Calculated properties

| Compound | Symmetry | Case | Functional | Result | measured |
|---|---|---|---|---|---|
| CuAl2-type FeSn<sub>2</sub> | - | -0.8% (001) biaxial strain | DFT (PBEsol) | a-axis lattice constant 6.382 Å; c-axis lattice parameter 5.275 Å; D<sub>calc</sub> 9.064 g/cc; average nearest-neighbor distance 2.699 Å; shortest center-to-vertex distance in the Sn coordination polyhedron 2.729 Å; distance from Sn to its farthest first-shell neighbor 3.379 Å | unstrained FeSn2 (CuAl2 type (C16), I4/mcm): a = 6.52, c = 5.31 Å |
| Zr<sub>2</sub>SOH<sub>2</sub>Br<sub>2</sub> | Pm, #6 | - | r2SCAN+D3(BJ) | a-axis lattice constant 5.985 Å; cell length b 3.465 Å; c-axis lattice parameter 6.860 Å; D<sub>calc</sub> 4.754 g/cc; average nearest-neighbor distance 2.251 Å; conventional unit cell angle β 105.5 deg | - |
| Ta<sub>16</sub>AlGa | C2/m, #12 | - | r2SCAN meta-GGA | a-axis lattice constant 10.30 Å; cell length b 9.668 Å; c-axis lattice parameter 6.830 Å; D<sub>calc</sub> 15.49 g/cc; average nearest-neighbor distance 2.834 Å; conventional unit cell angle β 109.4 deg | - |
| RhCo3Ni2Ga6 | I4/mmm | +3% biaxial strain in the (110) plane | r2SCAN meta-GGA | a-axis lattice constant 4.091 Å; c-axis lattice parameter 17.98 Å; D<sub>calc</sub> 9.017 g/cc; average nearest-neighbor distance 2.527 Å; shortest center-to-vertex distance in the Co coordination polyhedron 2.523 Å; distance from Co to its farthest first-shell neighbor 2.561 Å | - |